Task: estimate the GGA-PBEsol result for a superlattice built from repeated rutile TiO2/GeO2 (110) bilayers (1 and 1 cation planes in turn, stress-free, space group Pmm2, the ideal rutile cell's axes a ≤ b, single domain at 0 K and fixed strain) (remark: the same calculation in r2SCAN+rVV10 missed its lab check; functionals disagree on whether it's polar; the cell is polar, so this may be a frozen ferroelectric's response; undoped rutile TiO2 comes out much too soft).
Answer: dielectric constant κ normal to the layers, averaged over the field range ±1 MV/cm 30.6, electric-field-induced polarisation along the stacking direction at 1 MV/cm 2.62 μC cm⁻² and energy storage density (ESD) for a cross-plane field of 1 MV/cm 1.30 J/cm³

Task: estimate the DFT-LDA result for perovskite CdZrO3 (stress-free, space group R3c, pseudocubic axes a ≤ b ≤ c, single domain at 0 K and fixed strain) (remark: not checked against measurements).
Answer: c-axis large-signal dielectric constant κ for a ±1 MV/cm field swing 26.3, change in c-axis polarization on applying 1 MV/cm along c with the stiffer polarity 2.22 μC cm⁻², energy-storage density W at E = 1 MV/cm (E ∥ c, stiffer polarity) 1.11 J/cm³, field-induced polarisation along c at 1 MV/cm, softer sense 2.25 μC cm⁻² and energy stored per unit volume at 1 MV/cm with the field along c in the more easily polarised sense 1.11 J/cm³

Task: estimate the r2SCAN+rVV10 with PBEsol's Born charges and ε∞ result for a (111) superlattice of perovskite SrTiO3 and CaZrO3 (1 and 1 cation planes in turn, stress-free, space group Pc, pseudocubic axes a ≤ b ≤ c, single domain at 0 K and fixed strain) (remark: this method missed its lab check; the cell is polar, so this may be a frozen ferroelectric's response; omits the quantum motion that keeps real SrTiO3 non-polar).
Answer: dielectric constant κ normal to the layers, averaged over the field range ±1 MV/cm 56.3, polarization induced by 1 MV/cm (normal to the layers, in the stiffer sense) 4.76 μC/cm², energy density stored at 1 MV/cm (normal to the layers, in the stiffer sense) 2.35 J/cm³, polarization induced by 1 MV/cm (normal to the layers, in the softer sense) 5.03 μC/cm² and energy density stored at 1 MV/cm (normal to the layers, in the softer sense) 2.50 J/cm³

Q: What does DFT-LDA give for an anatase cell of 8 TiO2 units with 2 of its titanium atoms replaced by tin (one quasi-random cell, stress-free, space group C2/m, the ideal anatase cell's axes a ≤ b, single domain at 0 K and fixed strain) (remark: the same calculation in r2SCAN+rVV10 missed its lab check)?
A: The effective dielectric constant along the a axis over a ±1 MV/cm field range is 46.5, the P_ind along a at 1 MV/cm is 4.03 μC cm⁻² and the a-axis stored energy density U at 1 MV/cm is 1.99 J/cm³.

Q: What does r2SCAN+rVV10 with PBEsol's Born charges and ε∞ give for a rutile TiO2 supercell (16 formula units) with 1 Sr substituting for Ti and 2 F for O (lowest arrangement found, stress-free, space group P1, the ideal rutile cell's axes a ≤ b, single domain at 0 K and fixed strain) (remark: this method missed its lab check; the rutile cell can't hold a distortion that may lower it; undoped rutile TiO2 comes out much too soft)?
A: The c-axis large-signal dielectric constant κ for a ±1 MV/cm field swing is 232, the change in c-axis polarization on applying 1 MV/cm along c with the stiffer polarity is 17.86 μC cm⁻², the energy-storage density W at E = 1 MV/cm (E ∥ c, stiffer polarity) is 8.03 J/cm³, the field-induced polarisation along c at 1 MV/cm, softer sense is 22.96 μC cm⁻² and the energy stored per unit volume at 1 MV/cm with the field along c in the more easily polarised sense is 12.58 J/cm³.

Q: What does r2SCAN+rVV10 with PBEsol's Born charges and ε∞ give for perovskite CaTiO3 with 1 Ti replaced by Sc and 1 O by F in a supercell of 8 formula units (lowest arrangement found, stress-free, space group P1, pseudocubic axes a ≤ b ≤ c, single domain at 0 K and fixed strain) (remark: this method missed its lab check; functionals disagree on how polar it is; seems to include a switch that may be irreversible; the cell is polar, so this may be a frozen ferroelectric's response; r2SCAN+rVV10 overestimates undoped CaTiO3's permittivity)?
A: The relative permittivity εr in the b direction from the D–E chord between ±1 MV/cm is 159, the ΔPb at 1 MV/cm (stiffer polarity) is 10.36 μC cm⁻², the ESD at 1 MV/cm along b (stiffer bias polarity) is 4.13 J/cm³, the P_ind along b at 1 MV/cm (softer field polarity) is 17.61 μC cm⁻² and the energy stored per unit volume in a 1 MV/cm field along the softer of the ±b directions is 5.39 J/cm³.

Task: estimate the DFT-LDA result for anatase-type TiO2 containing 1 oxygen vacancy and 1 Ti-site Ca for every 8 formula units (lowest arrangement found, stress-free, space group Cm, the ideal anatase cell's axes a ≤ b, single domain at 0 K and fixed strain) (remark: the same calculation in r2SCAN+rVV10 missed its lab check; the anatase cell is probably only metastable; the cell is polar, so this may be a frozen ferroelectric's response).
Answer: effective dielectric constant along the a axis over a ±1 MV/cm field range 39.3, P_ind along a at 1 MV/cm 3.39 μC cm⁻² and a-axis stored energy density U at 1 MV/cm 1.68 J/cm³

Task: estimate the GGA-PBEsol result for perovskite SrHfO3 with 1 Sr replaced by La and 1 O by N in a supercell of 8 formula units (lowest arrangement found, stress-free, space group Pm, pseudocubic axes a ≤ b ≤ c, single domain at 0 K and fixed strain) (remark: not checked against measurements; the cell is polar, so this may be a frozen ferroelectric's response).
Answer: c-axis large-signal dielectric constant κ for a ±1 MV/cm field swing 33.4, induced dipole moment per unit volume along c in a 1 MV/cm field 2.87 μC cm⁻² and c-axis energy storage density (ESD) at 1 MV/cm 1.44 J/cm³